1. reaction IrCp(CO)2* → IrCp(CO)* + CO* on Ir(111) precovered with 1.9 (Cp) per nm², lateral cell area: 1.61 nm²: optB88-vdW//rev-vdW-DF2 (remark: the same calculation in rev-vdW-DF2 missed its lab check on clean surfaces' barriers; an adsorbate's ring lies on the surface, and has nearly left its metal; the layer has a lower arrangement that the search missed) activation barrier from the adsorbed reactant 0.01 eV
2. the reaction H2* → 2 H* on Si-terminated CoSi2(111) precovered with 9.9 Cl per nm², 1.12 nm² cell: optB88-vdW//rev-vdW-DF2 (remark: the same calculation in rev-vdW-DF2 missed its lab check on clean surfaces' barriers; the surface itself rearranges; the layer rearranges into a lower form than its reference; the layer has a lower arrangement that the search missed; the barrier may be too high, as the path starts above the reactants' lowest state; counts from the reactant's rearranged layer; the top may be too high, as its layer is in a higher form than the reactant's; may include a further rebuilding of the surface; DFT didn't follow the whole path) activation barrier from the adsorbed reactant 1.60 eV
3. SiH$_{3}$Cl(ads) → SiH$_{3}$(ads) + Cl(ads) on NiSi$_{2}$(111) (Si termination, Ni precoverage 15.6 nm⁻²), lateral cell area: 1.15 nm²: optB88-vdW//rev-vdW-DF2 (remark: the same calculation in rev-vdW-DF2 missed its lab check on clean surfaces' barriers) activation barrier from the adsorbed reactant 0.37 eV, reverse activation barrier from the separately adsorbed products 0.43 eV, energy of the transition state relative to the gas-phase reactant -1.24 eV
4. the reaction H2O* → OH* + H* on Ru(0001) precovered with 3.1 Me-amd per nm², 1.59 nm² cell, Me-amd: N,N'-dimethylacetamidinate: optB88-vdW//rev-vdW-DF2 (remark: the same calculation in rev-vdW-DF2 missed its lab check on clean surfaces' barriers) activation barrier from the adsorbed reactant 0.48 eV, reverse activation barrier from the separately adsorbed products 0.97 eV
5. the reaction Rh(hfac)(CO)2* → Rh(CF3C(O)CC(CF3)O)(CO)2* + H* on Rh(211) precovered with 1.1 hfac per nm², 1.78 nm² cell, hfac: hexafluoroacetylacetonate: RPBE//rev-vdW-DF2 (remark: a lower path, on which other bonds change too, may exist; the reactant is unbound in this method, so this means little) activation barrier from the adsorbed reactant 1.82 eV
6. reaction TiCpCl3* → Ti(cyclo[CCHCHCHCH])Cl3* + H* on Al-terminated γ-TiAl(110) precovered with 3.7 CH3CH(CH2)CH3 per nm², lateral cell area: 1.37 nm²: r2SCAN+rVV10//rev-vdW-DF2 (remark: the same calculation in rev-vdW-DF2 missed its lab check on clean surfaces' barriers; the surface itself rearranges; the energy of spin polarization is rev-vdW-DF2's; the layer rearranges into a higher form than its reference, and a lower one may exist; may include a further rebuilding of the surface; the slab's lower magnetic state isn't used) activation barrier from the adsorbed reactant 1.87 eV, energy of the transition state relative to the gas-phase reactant 1.33 eV
7. F-transfer step from adsorbed Zn(C$_{2}$H$_{5}$)F to the Pt(111) surface, Zn(C$_{2}$H$_{5}$)F* → Zn(C$_{2}$H$_{5}$)* + F*: RPBE//rev-vdW-DF2 activation barrier from the adsorbed reactant 0.17 eV, energy of the transition state relative to the gas-phase reactant -0.02 eV
8. Cl-transfer step from adsorbed Al(CH$_{3}$)$_{3}$Cl to the W(110) surface, Al(CH$_{3}$)$_{3}$Cl* → Al(CH$_{3}$)$_{3}$* + Cl*: rev-vdW-DF2 (remark: this method missed its lab check; a bond is so stretched that an adsorbate may be little more than its pieces; only an estimate, as no saddle converged; further bonds break past the saddle) activation barrier from the adsorbed reactant 0.24 eV
9. hydrogen transfer to the surface (SiHCl$_{3}$* → SiCl$_{3}$* + H*) on tetragonal MoSi$_{2}$(112) with Si termination and an initial Si adatom density of 16.9 nm⁻², lateral cell area: 1.24 nm²: optB88-vdW//rev-vdW-DF2 (remark: the same calculation in rev-vdW-DF2 missed its lab check on clean surfaces' barriers; the surface itself rearranges; the layer rearranges into a lower form than its reference; the layer has a lower arrangement that the search missed; counts from the reactant's rearranged layer) activation barrier from the adsorbed reactant 0.36 eV
10. Si$_{2}$Cl$_{6}$* dissociating into SiCl$_{2}$SiCl$_{3}$* and Cl* on Ni/Si-terminated NiSi (111) precovered with 1.9 1-dimethylamino-2-propoxide per square nanometre, 1.54 nm² cell, dmap: 1-dimethylamino-2-propoxide: optB88-vdW//rev-vdW-DF2 (remark: the same calculation in rev-vdW-DF2 missed its lab check on clean surfaces' barriers; the layer has a lower arrangement that the search missed; the saddle is mainly another motion than the bond's breaking) activation barrier from the adsorbed reactant 0.35 eV, energy of the transition state relative to the gas-phase reactant -0.45 eV
11. surface reaction CH$_{3}$NH* → CH$_{3}$* + NH* on η2 CuAl(001) (Al/Cu termination, b < c < a setting): RPBE//rev-vdW-DF2 activation barrier from the adsorbed reactant 2.25 eV
12. CHNC* fragmentation step giving CH* + CN* on a RuAl(110) slab with an Al/Ru mixed termination: r2SCAN+rVV10//rev-vdW-DF2 (remark: the same calculation in rev-vdW-DF2 missed its lab check; the slab's lower magnetic state isn't used) activation barrier from the adsorbed reactant 0.24 eV
13. elementary step C$_{2}$H$_{2}$* → CHC* + H* on the Si-terminated (210) surface of HfSi (cell with b < c < a): r2SCAN+rVV10//rev-vdW-DF2 (remark: the same calculation in rev-vdW-DF2 missed its lab check; the barrier may be too low, as DFT didn't follow the whole path) activation barrier from the adsorbed reactant 1.44 eV, energy of the transition state relative to the gas-phase reactant -1.13 eV
14. elementary step CCCC(CF$_{2}$)O* → CCCC(CF)O* + F* on the Al/Cu-terminated θ-CuAl$_{2}$(101) surface: rev-vdW-DF2 (remark: this method missed its lab check; the surface itself rearranges) activation barrier from the adsorbed reactant 0.25 eV
15. reaction Ni(CH2CHCH2)(Cp)* → Ni(cyclo[CCHCHCHCH])(CH2CHCH2)* + H* on Al/Ni-terminated NiAl(110) precovered with 10.7 H per nm², lateral cell area: 0.94 nm²: rev-vdW-DF2 (remark: this method missed its lab check on clean surfaces' barriers) activation barrier from the adsorbed reactant 1.12 eV, energy of the transition state relative to the gas-phase reactant 0.57 eV, energy of the transition state less that on the clean surface, both relative to the gas 0.38 eV
16. reaction Ti(CH3)2Cp2* → Ti(CH3)Cp2* + CH3* on Si/Ti-terminated C54-TiSi2(131) (axes a < b < c): optB88-vdW//rev-vdW-DF2 (remark: the same calculation in rev-vdW-DF2 missed its lab check; the barrier may be too low, as DFT didn't follow the whole path) activation barrier from the adsorbed reactant 0.39 eV, energy of the transition state relative to the gas-phase reactant -1.56 eV
17. Hf(NH)I₄(ad) → Hf(HI)NI₃(ad) on HfN(100) (Hf/N-terminated): r2SCAN+rVV10//rev-vdW-DF2 (remark: the same calculation in rev-vdW-DF2 missed its lab check; the path's real top is probably higher; only an estimate, as no saddle converged) activation barrier from the adsorbed reactant 2.19 eV
18. reaction OH* → H* + O* on Al/Rh-terminated RhAl(110) precovered with 5.9 Al(CH3) per nm², lateral cell area: 1.01 nm²: optB88-vdW//rev-vdW-DF2 (remark: the same calculation in rev-vdW-DF2 missed its lab check on clean surfaces' barriers; the surface itself rearranges; the layer rearranges into a higher form than its reference, and a lower one may exist; only an estimate, as no saddle converged) activation barrier from the adsorbed reactant 1.76 eV
19. CH$_{3}$CH$_{2}$OH* dissociation to CH$_{2}$CH$_{2}$OH* + H* on CO/Mo(110) with 10.7 CO species/nm², lateral cell area: 1.12 nm²: optB88-vdW//rev-vdW-DF2 (remark: the same calculation in rev-vdW-DF2 missed its lab check on clean surfaces' barriers; the barrier may be too high, as the path starts above the reactants' lowest state) activation barrier from the adsorbed reactant 1.32 eV, reverse activation barrier from the separately adsorbed products 0.97 eV, energy of the transition state relative to the gas-phase reactant 0.85 eV, energy of the transition state less that on the clean surface, both relative to the gas 1.10 eV
20. reaction Al(Me-amd)(CH$_{3}$)* → Al(CH$_{3}$)* + Me-amd* on Al-terminated Ni$_{2}$Al$_{3}$(10-11), Me-amd: N,N'-dimethylacetamidinate: optB88-vdW//rev-vdW-DF2 (remark: the same calculation in rev-vdW-DF2 missed its lab check) activation barrier from the adsorbed reactant 0.84 eV
21. the reaction Ni(CH2CHCH2)(Cp)* → Ni(cyclo[CCHCHCHCH])(CH2CHCH2)* + H* on Ni-terminated δ-Ni2Si(100) (axes b < a < c) precovered with 1.9 CH2CHCH2 per nm², 1.05 nm² cell: RPBE//rev-vdW-DF2 (remark: the layer rearranges into a higher form than its reference, and a lower one may exist; an adsorbate's ring lies on the surface, and has nearly left its metal; the barrier may be too high, as the path starts above the reactants' lowest state; the reactant is unbound in this method, so this means little) activation barrier from the adsorbed reactant 0.92 eV
22. Si$_{3}$H$_{8}$(ads) → SiH$_{3}$SiH$_{2}$SiH$_{2}$(ads) + H(ads) on Mo$_{3}$Si(110) (Si termination, Br precoverage 7.4 nm⁻²), lateral cell area: 1.35 nm²: RPBE//rev-vdW-DF2 (remark: it may split as it lands; the layer rearranges into a higher form than its reference, and a lower one may exist; only an estimate, as no saddle converged; the reactant is unbound in this method, so this means little) activation barrier from the adsorbed reactant 2.07 eV
23. surface step Al(CH$_{3}$)ClI* → AlClI* + CH$_{3}$* on Al-terminated ZrAl$_{3}$(110) with the D0₂₃ structure: RPBE//rev-vdW-DF2 activation barrier from the adsorbed reactant 0.28 eV, energy of the transition state relative to the gas-phase reactant -0.85 eV
24. reaction Sc(Me-amd)3* → Sc(CH3NC(CH3)NCH2)(Me-amd)2* + H* on Sc/Si-terminated ScSi(010) (axes c < a < b), Me-amd: N,N'-dimethylacetamidinate: rev-vdW-DF2 (remark: this method missed its lab check) activation barrier from the adsorbed reactant 1.11 eV, energy of the transition state relative to the gas-phase reactant -2.95 eV